Calculated properties

## Mg4Cd4S4Te3Se (I4/mmm)
PBEsol results
transverse sound velocity v_t of the polycrystalline aggregate: 2.537 km/s
Debye characteristic temperature from elastic data: 299.4 K

## Zn3TeS2 (Cmc21)
Stillinger-Weber (force field) results
transverse sound velocity v_t of the polycrystalline aggregate: 2.722 km/s
Debye characteristic temperature from elastic data: 320.4 K

## Fe6IrPtAl8 (I4/mmm)
MACE-MPA-0 (machine-learned potential) results
transverse sound velocity v_t of the polycrystalline aggregate: 3.494 km/s
Debye characteristic temperature from elastic data: 500.4 K

## Rb2Be8AsP5 (P2/m)
PET-MAD-S 1.6 (machine-learned potential) results
transverse sound velocity v_t of the polycrystalline aggregate: 4.186 km/s
Debye characteristic temperature from elastic data: 539.8 K